Calculated properties

Al(C2H5)I2 adsorbed on the (110) facet of Al3Ti with Al as the terminating layer | RPBE//rev-vdW-DF2 (remark: the same calculation in rev-vdW-DF2 missed its lab check) | energy of adsorption (negative = exothermic): -0.96 eV | ΔE_form (ref. Al(s), CH4(g), HI(g), H2(g)): -1.28 eV
surface reaction IrF(ads) + H(ads) → Ir(ads) + HF(ads) on IrAl(110), Al/Ir-terminated | harmonic transition-state theory on optB88-vdW//rev-vdW-DF2 (remark: the same calculation in rev-vdW-DF2 missed its lab check on barriers; the saddle is only one stage's, and another may be higher; DFT didn't follow the whole path) | common logarithm of the rate constant of the forward reaction in s⁻¹ per site, at 200 °C and unit coverages: -1.4 | common logarithm of the rate constant of the forward reaction in s⁻¹ per site, at 300 °C and unit coverages: 1.0 | common logarithm of the rate constant of the forward reaction in s⁻¹ per site, at 400 °C and unit coverages: 2.7 | lg(k_rev/s⁻¹) at 300 °C, site-normalised, unit coverages: 11.3